Computed values

Formula  Case  Theory  Remark  Result
bare Cu(111) surface  (1-ethyl-1,4-cyclohexadiene)(ethylbenzene)ruthenium adsorbed on a full inhibitor layer of acetylacetone (enol) (bound by Hacac → C5H7O2* + ½ H2; 2.7 per nm²), surface cell area 1.48 nm²  r2SCAN+rVV10  not checked against measurements  adsorption energy of the intact molecule, negative when bound -0.70 eV
amorphous Al2O3 with 7.2 OH per 100 Å² of surface  bis(acetylacetonato)dioxomolybdenum adsorbed on a full inhibitor layer of acetic acid (bound by AcOH + OH* → C2H3O2* + H2O; 5.4 per nm²), less one molecule per cell,, in-plane cell area 1.11 nm², pressure of the gas 10 Pa  transition-state theory on ωB97M-V//r2SCAN+rVV10  not checked against measurements; one patch of a glass that a learned potential made; the reference layer relaxed to a lower form; the slab has a lower form; with estimated vibrations  log₁₀ of the equilibrium fractional surface coverage of the undissociated molecule at 250 °C, reactions excluded -2.4
bare Ru(0001) surface  reaction HfCp(NMe2)3 → Hf(C5H5)(NMe2)2* + NMe2* (HfCp(NMe2)3 = (cyclopentadienyl)tris(dimethylamido)hafnium) at a full inhibitor layer of benzenethiol (bound by PhSH → C6H5S* + ½ H2; 1.9 per nm²), surface cell area 1.57 nm²  rev-vdW-DF2//r2SCAN+rVV10  not checked against measurements; the inhibitors move aside, over an unknown barrier  E_TS − E(separated reactants) 1.46 eV; activation energy from the adsorbed state 2.22 eV; ΔE_TS, inhibited minus uninhibited surface, each at its best site 3.24 eV; energy change of reaction from isolated reactants to adsorbed products 0.34 eV
OH-terminated monoclinic HfO2(-111) (2.3 terminal and 2.3 bridging OH nm⁻²)  inhibitor layer of (dimethylamino)trimethylsilane (bound by SiMe3(NMe2) + H* → SiC3H9* + C2H7N), surface cell area 1.31 nm²  rev-vdW-DF2//r2SCAN+rVV10  r2SCAN+rVV10 missed its lab check on layers' densities and losses  differential reaction energy per molecule between coverages of 0 and 0.8 nm⁻² -0.91 eV
bare Ir(111) surface  reaction Ru(EtCp)2 → Ru(EtCp)* + EtCp* (Ru(EtCp)2 = bis(ethylcyclopentadienyl)ruthenium) at a full inhibitor layer of aniline (bound by aniline → aniline*; 1.3 per nm²), less one molecule per cell,, in-plane cell area 1.59 nm², pressure of the gas 10 Pa  transition-state theory on r2SCAN+rVV10  not checked against measurements; from a constrained structure, not a true saddle; with estimated vibrations  log10(net TOF / s⁻¹) at 150 °C, without competing reactions 4.2; log10(net TOF / s⁻¹) at 250 °C, without competing reactions 4.1; log10(net TOF / s⁻¹) at 350 °C, without competing reactions 4.1
bare W(110) surface  reaction CH3SO3* → CH3* + SO2* + O* at a full inhibitor layer of methanesulfonic acid (bound by MeSO3H → CH3SO3* + ½ H2; 6.1 per nm²), surface cell area 1.48 nm²  transition-state theory on rev-vdW-DF2//r2SCAN+rVV10  r2SCAN+rVV10 missed its lab check on layers' densities and losses; faster ways of decomposing weren't searched; other bonds change too; the product can fall back, so it assumes a further step that takes 1 s; the products may lie far above their lowest places; with estimated vibrations  log10(net TOF / s⁻¹) at 150 °C, without competing reactions -9.2; log10(net TOF / s⁻¹) at 250 °C, without competing reactions -7.4; log10(net TOF / s⁻¹) at 350 °C, without competing reactions -6.1; log10(net TOF / s⁻¹) at 450 °C, without competing reactions -5.2
amorphous SiO2 with 4.1 OH per 100 Å² of surface  reaction O-H* + Mn(iPr-amd)2 → O-Mn(iPr-amd)* + HiPr-amd (Mn(iPr-amd)2 = bis(N,N'-diisopropylacetamidinato)manganese) at a full inhibitor layer of (dimethylamino)trimethylsilane (bound by SiMe3(NMe2) + H* → SiC3H9* + C2H7N; 2.8 per nm²), surface cell area 1.45 nm²  rev-vdW-DF2//r2SCAN+rVV10  not checked against measurements; one patch of a glass that a learned potential made; the slab has a lower form  energy change of reaction from isolated reactants to adsorbed products 1.50 eV; reaction energy including product desorption, relative to the separated reactants 0.64 eV
pristine (100) surface of TiN  reaction CH3O3S* → CH3O2S* + O* at a full inhibitor layer of methanesulfonic acid (bound by MeSO3H → CH3SO3* + ½ H2; 5.6 per nm²), surface cell area 1.78 nm²  rev-vdW-DF2//r2SCAN+rVV10  r2SCAN+rVV10 missed its lab check on layers' densities and losses; the products may lie far above their lowest places  ΔE_rxn (adsorbed products) 1.55 eV
bare Mo(110) surface  MoF6 adsorbed on a full inhibitor layer of (dimethylamino)trimethylsilane (bound by SiMe3(NMe2) → SiC5H14N* + ½ H2; 2.0 per nm²), surface cell area 1.54 nm²  r2SCAN+rVV10  -  nearest-neighbour distance from the molecule's F to surface Mo 2.09 angstrom; precursor Mo height relative to the top of the undisturbed layer (highest heavy atom) -0.6 angstrom; net Bader charge on the adsorbed molecule -1.55 e
a-WO3 surface (4.1 OH nm⁻²) representing the native oxide of tungsten  reaction MoCl5 → MoCl4* + Cl* at a full inhibitor layer of ethanol (bound by EtOH + OH* → C2H5O* + H2O; 3.4 per nm²), less one molecule per cell,, in-plane cell area 1.46 nm², pressure of the gas 10 Pa  transition-state theory on r2SCAN+rVV10  not checked against measurements; a lower path may exist; one patch of a glass that a learned potential made; the top may be a constrained point on the way into the layer; with estimated vibrations  log10 of the prefactor of the reaction from the adsorbed state in s⁻¹ at 400 °C 12.8; log10 k_fwd (k_fwd in s⁻¹, adsorbed reactant) at 400 °C 9.7
amorphous Si3N4 surface with 4.3 NH2 nm⁻² and 4.3 NH nm⁻²  tetrakis(dimethylamido)hafnium adsorbed on a full inhibitor layer of octylphosphonic acid (bound by OctPO3H2 + NH2* → PC8H18O3* + NH3; 4.3 per nm²), less one molecule per cell,, surface cell area 1.16 nm²  transition-state theory on optB88-vdW//r2SCAN+rVV10  not checked against measurements; one patch of a glass that a learned potential made; the reference layer relaxed to a lower form; the slab has a lower form; with estimated vibrations  150 °C rate constant for desorption as the intact molecule, as log10(k/s⁻¹) 9.4; 250 °C rate constant for desorption as the intact molecule, as log10(k/s⁻¹) 11.2; 350 °C rate constant for desorption as the intact molecule, as log10(k/s⁻¹) 12.5
θ-TaN(0001), with a full layer of NH in the places of the next N  Mo(CO)6 adsorbed, in-plane cell area 0.89 nm², pressure of the gas 10 Pa  transition-state theory on rev-vdW-DF2//r2SCAN+rVV10  not checked against measurements; its electronic state is in doubt  log₁₀ of the equilibrium fractional surface coverage of the undissociated molecule at 250 °C, reactions excluded -10.0